Simulation summary

Crystal & Symmetry & Case & Method & Remark & Result \\
\hline
NiSi & Pnma & randomly placed interstitial C atoms, 3.1 per 100 lattice sites, begun on the site that a learned potential chose, atoms at rest, averaged over directions & PBEsol + Kubo-Greenwood & not checked against measurements; the interstitials may not be on their most stable site; another site could change it twofold or more; many defects may have changed form on relaxing & residual resistivity 80.2 μΩ cm; residual resistivity per defect concentration 26 μΩ cm per % of sites \\
RhAl & No. 221 & disorder due to antisite defects, direction-averaged, atomic motion neglected, long-range order 0.75, ordered limit 1, random limit 0 & LDA + Kubo-Greenwood on PBEsol geometries & not checked against measurements & residual resistivity 178 μΩ cm \\
W$_2$N & No. 141 & random distribution of Cl on the N sublattice, 19% of N sites, equivalent to 6.2 per 100 total lattice sites, no thermal vibrations, isotropic average & r2SCAN + Kubo-Greenwood on PBEsol geometries & not checked against measurements; the lattice partly rebuilt itself on relaxing; a cell changed shape, which a film might not allow; not fully relaxed & residual resistivity 150 μΩ cm; residual resistivity per defect concentration 24 μΩ cm per % of sites \\
ZrSi$_2$ & No. 63 & disorder due to antisite defects, direction-averaged, atomic motion neglected, long-range order 0.89, ordered limit 1, random limit 0 & r2SCAN + Kubo-Greenwood on PBEsol geometries & not checked against measurements & residual resistivity 152 μΩ cm \\
TiSi$_2$ & No. 70 & random distribution of P on the Si sublattice, 18% of Si sites, equivalent to 11.9 per 100 total lattice sites, no thermal vibrations, isotropic average & PBEsol + Kubo-Greenwood & not checked against measurements; over 15% unsure, as the sampled cells differ; the extrapolation to zero broadening is over 20% unsure & residual resistivity 16.9 μΩ cm; residual resistivity per defect concentration 1.4 μΩ cm per % of sites \\
TaC & Fm-3m & randomly placed N atoms on C sites, 5.8 per 100 lattice sites, or 12% of the C sites, atoms at rest, averaged over directions & LDA + Kubo-Greenwood on PBEsol geometries & not checked against measurements & residual resistivity 12.6 μΩ cm; residual resistivity per defect concentration 2.2 μΩ cm per % of sites \\
Ta$_2$N & No. 164 & random distribution of O on the N sublattice, 9% of N sites, equivalent to 3.0 per 100 total lattice sites, no thermal vibrations, isotropic average & LDA + Kubo-Greenwood on PBEsol geometries & not checked against measurements; over 15% unsure, as the sampled cells differ; the extrapolation to zero broadening is over 20% unsure & residual resistivity 14.7 μΩ cm; residual resistivity per defect concentration 4.9 μΩ cm per % of sites \\
Al$_3$Ta & No. 139 & disorder due to antisite defects, D0_22 structure, long-range order parameter S = 0.75 (1 = ordered, 0 = random), static lattice, orientationally averaged & r2SCAN + Kubo-Greenwood on PBEsol geometries & not checked against measurements; may be somewhat high, as the method gives the perfect crystal a resistivity too; the host has few or slow carriers, so it may be off severalfold; spin-orbit coupling, which is left out, would probably raise it & residual resistivity 219 μΩ cm \\
Re2Al & I4/mmm & randomly placed Re atoms on Al sites, 6.2 per 100 lattice sites, or 19% of the Al sites, atoms at rest, averaged over directions & PBEsol + Kubo-Greenwood & not checked against measurements & residual resistivity 126 μΩ cm; residual resistivity per defect concentration 20 μΩ cm per % of sites \\
Mo$_3$Si & No. 223 & disorder due to antisite defects, direction-averaged, atomic motion neglected, long-range order 0.89, ordered limit 1, random limit 0 & r2SCAN + Kubo-Greenwood on PBEsol geometries & not checked against measurements & residual resistivity 67.6 μΩ cm \\
MoSi$_2$ & No. 139 & randomly distributed N interstitials, defect-to-lattice-site ratio 5.8:100, frozen ions, orientationally averaged & r2SCAN + Kubo-Greenwood on PBEsol geometries & not checked against measurements; the extrapolation to zero broadening is over 20% unsure; the cells have too few levels near the Fermi level for a sure extrapolation; the true value may be far higher, owing to localization; the host has few or slow carriers, so it may be off severalfold & residual resistivity 480 μΩ cm; residual resistivity per defect concentration 82 μΩ cm per % of sites \\
NiAl & No. 221 & random distribution of Al on the Ni sublattice, 6% of Ni sites, equivalent to 2.8 per 100 total lattice sites, no thermal vibrations, isotropic average & PBEsol + Kubo-Greenwood & not checked against measurements & residual resistivity 6.4 μΩ cm; residual resistivity per defect concentration 2.3 μΩ cm per % of sites \\
ZrN & No. 225 & random distribution of H on the N sublattice, 6% of N sites, equivalent to 2.9 per 100 total lattice sites, no thermal vibrations, isotropic average & LDA + Kubo-Greenwood on PBEsol geometries & not checked against measurements & residual resistivity 31.6 μΩ cm; residual resistivity per defect concentration 11 μΩ cm per % of sites \\
Mo$_2$N & No. 141 & random distribution of H on the N sublattice, 36% of N sites, equivalent to 12.0 per 100 total lattice sites, no thermal vibrations, isotropic average & LDA + Kubo-Greenwood on PBEsol geometries & not checked against measurements; the perfect host distorts too; even the perfect host changes shape in PBEsol, so it may not keep this structure & residual resistivity 70.3 μΩ cm; residual resistivity per defect concentration 5.9 μΩ cm per % of sites \\
CoSi$_2$ & No. 225 & random distribution of Si on the Co sublattice, 17% of Co sites, equivalent to 5.8 per 100 total lattice sites, no thermal vibrations, isotropic average & r2SCAN + Kubo-Greenwood on PBEsol geometries & not checked against measurements & residual resistivity 68.4 μΩ cm; residual resistivity per defect concentration 12 μΩ cm per % of sites \\
IrAl & No. 221 & random distribution of Cu on the Al sublattice, 6% of Al sites, equivalent to 2.8 per 100 total lattice sites, no thermal vibrations, isotropic average & LDA + Kubo-Greenwood on PBEsol geometries & not checked against measurements; the extrapolation to zero broadening is over 20% unsure; spin-orbit coupling, which is left out, would probably raise it & residual resistivity 15.7 μΩ cm; residual resistivity per defect concentration 5.5 μΩ cm per % of sites \\
TaN & No. 225 & random distribution of O on the N sublattice, 24% of N sites, equivalent to 12.0 per 100 total lattice sites, no thermal vibrations, isotropic average & LDA + Kubo-Greenwood on PBEsol geometries & not checked against measurements; the perfect host distorts too; part may come from the host's own distortion; the lattice partly rebuilt itself on relaxing; a cell changed shape, which a film might not allow & residual resistivity 182 μΩ cm; residual resistivity per defect concentration 15 μΩ cm per % of sites \\
Ni$_2$Al$_3$ & No. 164 & random distribution of nickel vacancies, 8% of Ni sites, equivalent to 3.0 per 100 total lattice sites, no thermal vibrations, isotropic average & PBEsol + Kubo-Greenwood & not checked against measurements & residual resistivity 19.9 μΩ cm; residual resistivity per defect concentration 6.6 μΩ cm per % of sites \\
VSi2 & P6222 & randomly placed V atoms on Si sites, 3.2 per 100 lattice sites, or 5% of the Si sites, atoms at rest, averaged over directions & PBEsol + Kubo-Greenwood & not checked against measurements; may be somewhat high, as the method gives the perfect crystal a resistivity too; the host has few or slow carriers, so it may be off severalfold & residual resistivity 123 μΩ cm; residual resistivity per defect concentration 39 μΩ cm per % of sites \\
TaSi2 & P6222 & randomly placed Si atoms on Ta sites, 12.2 per 100 lattice sites, or 37% of the Ta sites, atoms at rest, averaged over directions & r2SCAN + Kubo-Greenwood on PBEsol geometries & not checked against measurements; the lattice partly rebuilt itself on relaxing & residual resistivity 173 μΩ cm; residual resistivity per defect concentration 14 μΩ cm per % of sites \\
NbSi2 & P6222 & randomly placed Nb atoms on Si sites, 12.2 per 100 lattice sites, or 18% of the Si sites, atoms at rest, averaged over directions & r2SCAN + Kubo-Greenwood on PBEsol geometries & not checked against measurements & residual resistivity 200 μΩ cm; residual resistivity per defect concentration 16 μΩ cm per % of sites \\
Co & P63/mmc & randomly placed interstitial N atoms, 6.2 per 100 lattice sites, begun with parallel moments, atoms at rest, averaged over directions, two spin channels in parallel & LDA + Kubo-Greenwood on PBEsol geometries & not checked against measurements; spin mixing could raise it; functionals differ widely on it & residual resistivity 43.0 μΩ cm; residual resistivity per defect concentration 6.9 μΩ cm per % of sites \\
amorphous phase of Ti$_{54}$C$_{36}$N$_{10}$ & - & liquid-quenched, without atomic vibrations & PBEsol + Kubo-Greenwood & the same calculation in r2SCAN missed its lab check on glasses; some light atoms bonded to each other; a learned potential made the glass & residual resistivity 234 μΩ cm \\
TiC & No. 225 & random distribution of titanium vacancies, 24% of Ti sites, equivalent to 12.0 per 100 total lattice sites, no thermal vibrations, isotropic average & PBEsol + Kubo-Greenwood & not checked against measurements; many defects may have changed form on relaxing; some light atoms bonded to each other; not fully relaxed & residual resistivity 259 μΩ cm; residual resistivity per defect concentration 22 μΩ cm per % of sites \\